Computed values

Task: estimate the TASK on r2SCAN geometries result for F-43m GaAs containing 6.9×10²⁰ cm⁻³ of Cd_Ga defects (3.12% of Ga sites) (periodically repeated neutral dopants, lattice constants fixed at the undoped r2SCAN values, no SOC) (remark: the same calculation in HSE06 missed its lab check).
Answer: calculated change in the band gap (undoped host with as many holes in jellium) 0.009 eV, rise of the absorption edge (undoped host with as many holes in jellium) 0.429 eV, optical effective mass (undoped host with as many holes in jellium) 0.402 m_e and unscreened plasma energy (undoped host with as many holes in jellium) 1.54 eV